DFT results

compound, space group, functional, mean atomic volume [Å^3/atom]
PbMn2F6, "P-31m, #162", DFT-r2SCAN, 15.4